Simulation summary

Crystal & Case & Functional & Remark & Size of the quadrupole coupling C_Q of ¹⁷O (mean over the 6 sites where it's bonded to 1 In, 1 Ga and 1 Zn) [MHz] \\
\hline
InGaZnO$_{4}$ (amorphous, low density, 4.75 g/cm³) & O atom (of those within 4 Å) whose 1s level changes most at an O vacancy (charge 0) & r2SCAN meta-GGA & such values missed their lab check; a learned potential made the glass; some sites aren't minima in HSE06; some sites include a lasting rearrangement of the glass & 5.18 \\